First-principles data

Compound; Symmetry; Case; Theory; Remark; Result
GaNbO4 (gallium niobium oxide); I-4; -; mBEEF; -; conduction-band effective mass 0.79 m₀
InGaB3N5; Cm; -; MACE-MPA-0 (machine-learned potential); -; volume 8.5 Å³/atom
HgBe2S2Se; R3m; -; r2SCAN+D3(BJ)-ATM; -; conduction-band effective mass 0.19 m₀
PdAuPtSn2; P3m1; -; r²SCAN; -; enthalpy of formation -0.35 eV/atom
Nb-Mo-Au compound Nb2MoAu; P4/mmm; -; PBEsol; -; softest optical mode frequency at q = 0 (negative if unstable) 112.5 cm⁻¹
In3GaSe4; R3m; -1.5% biaxial strain in the (0001) plane; evGW0@r2SCAN; -; computed lowest direct bandgap 1.668 eV
Ca3MgO; Pm-3m; on the lattice of Ba3MgO; LDA; -; average DOS within approximately ±0.2 eV of the Fermi level 0.614 states/eV per atom
Mg2PdO4 (magnesium palladium oxide); Cmmm; -; vdW-DF3-opt2; doubtful; conduction-band effective mass 0.71 m₀